{"compound": "PbO", "space_group": "Pmn21", "method": "PBE+D3(BJ)", "density [g/cm³]": 9.815, "mean distance to the nearest neighbour [Å]": 2.253, "lattice constant a [Å]": 3.533, "measured": "PbO (phase not stated): density 9.53 g/cm³"}
{"compound": "Ir", "method": "PBE", "density [g/cm³]": 22.07, "mean distance to the nearest neighbour [Å]": 2.735, "lattice constant a [Å]": 3.867, "mean distance from the Ir site to its 12 nearest neighbours [Å]": 2.735, "measured": "density 22420 kg/m³, or 22.42 g/cm³ (at STP), a = 3.831 Å (fcc, 293 K)"}
{"compound": "WVMo2O8", "space_group": "Pmmm, #47", "method": "PBE", "density [g/cm³]": 7.020, "mean distance to the nearest neighbour [Å]": 1.966, "lattice constant a [Å]": 2.758, "lattice constant b [Å]": 6.872, "lattice constant c [Å]": 6.923, "mean distance from the Mo site to its 6 nearest neighbours [Å]": 2.026}
{"compound": "HfSiO4", "space_group": "P-4m2, #115", "method": "PBE", "density [g/cm³]": 7.181, "lattice constant a [Å]": 3.346, "measured": "HfSiO4 (tetragonal, I41/amd): density 7 g/cm³ (298 K)"}
{"compound": "CsRbTeI6", "space_group": "F-43m", "system": "+4.5% uniaxial strain along [001]", "method": "PBEsol", "density [g/cm³]": 4.666, "mean distance to the nearest neighbour [Å]": 3.179, "shortest distance from Te to its first shell of neighbours [Å]": 2.928, "longest distance from Te to its first shell of neighbours [Å]": 2.945, "mean transverse strain [%]": -1.228}
{"compound": "CuSn3O4", "space_group": "P4mm, #99", "method": "PBE+D3(BJ)", "density [g/cm³]": 6.132, "mean distance to the nearest neighbour [Å]": 2.135, "lattice constant a [Å]": 3.845, "lattice constant c [Å]": 8.862, "mean distance from the Cu site to its 4 nearest neighbours [Å]": 1.955}
{"compound": "InGa2AlAs4", "space_group": "Cm", "method": "PBEsol", "density [g/cm³]": 5.010, "mean distance to the nearest neighbour [Å]": 2.474, "lattice constant a [Å]": 15.12, "lattice constant b [Å]": 4.072, "lattice constant c [Å]": 7.054, "β of the conventional cell [°]": 117.5}
{"compound": "MnFeGa4O8", "space_group": "F-43m, #216", "system": "under uniaxial strain of -1.2% in the [110] direction", "method": "PBEsol", "remark": "not the ground state", "density [g/cm³]": 5.796, "mean distance to the nearest neighbour [Å]": 1.992, "shortest distance from O to its first shell of neighbours [Å]": 1.985, "longest distance from O to its first shell of neighbours [Å]": 2.020, "mean transverse strain [%]": 0.393}
{"compound": "ZrTi2SiO8", "space_group": "P-1", "method": "PBE", "density [g/cm³]": 4.494, "mean distance to the nearest neighbour [Å]": 1.880, "lattice constant a [Å]": 4.627, "lattice constant b [Å]": 5.459, "lattice constant c [Å]": 5.471, "mean distance from the Si site to its 6 nearest neighbours [Å]": 1.836}
{"compound": "W2Ta2Ge3Si5", "space_group": "Pm, #6", "method": "PBEsol", "density [g/cm³]": 10.45, "mean distance to the nearest neighbour [Å]": 2.649, "lattice constant a [Å]": 4.658, "lattice constant b [Å]": 4.623, "lattice constant c [Å]": 8.027, "β of the conventional cell [°]": 90.53}
{"compound": "Sn3CdO4", "space_group": "P4mm, #99", "method": "PBE+D3(BJ)", "density [g/cm³]": 6.550, "mean distance to the nearest neighbour [Å]": 2.212, "lattice constant a [Å]": 5.419, "lattice constant c [Å]": 4.598, "mean distance from the Cd site to its 4 nearest neighbours [Å]": 2.290}
{"compound": "Sr2MnAlO6", "space_group": "P4/mmm, #123", "method": "PBEsol", "density [g/cm³]": 5.439, "mean distance to the nearest neighbour [Å]": 2.025, "lattice constant a [Å]": 3.772, "lattice constant c [Å]": 7.578, "mean distance from the Al site to its 6 nearest neighbours [Å]": 1.909}